First-principles data

| Crystal | Theory | Remark | Em of the substitutional Cl–Rh vacancy pair along [1-10] [eV] | Em of the substitutional Cl–Rh vacancy pair along [33-2] [eV] | Em(Cl_i) along [1-10], interstitial or interstitialcy [eV] | Em(Cl_i) along [33-2], interstitial or interstitialcy [eV] |
|---|---|---|---|---|---|---|
| Cl diffusion along the Σ11 symmetric tilt grain boundary of fcc Rh with boundary plane (113) and tilt axis [1-10] | RPBE | the same calculation in r2SCAN missed its lab check | 1.55 | 2.06 | 0.86 | 1.28 |